Compound & Symmetry & Case & Theory & Formation energy per atom [eV atom⁻¹] \\
\hline
Ba1 In1 K1 P2 & C2/m & - & r²SCAN+rVV10 & -0.80 \\
Ga16 Hf32 O1 & I-42m & non-spin-polarized & r²SCAN & -0.56 \\
Bi3 Ga1 O6 & Cmc21 & - & r²SCAN+rVV10 & -1.49 \\
Na1 S4 Sc1 Se2 Ti2 & C2/m & - & r²SCAN & -1.62 \\
N5 Y3 & P4/mmm & - & r²SCAN & -1.32 \\
IrVO4 & Cmcm & - & HSE & -1.67 \\
Ru1 W1 & C2/m & - & r²SCAN & 0.15 \\
Pt3 Tc1 & Pm-3m & - & r²SCAN & -0.04 \\